DFT results

According to r2SCAN+U, CoFeF4 (P21/c) (remark: without LO-TO splitting) has a highest-frequency Γ mode without LO–TO splitting of 511 cm⁻¹.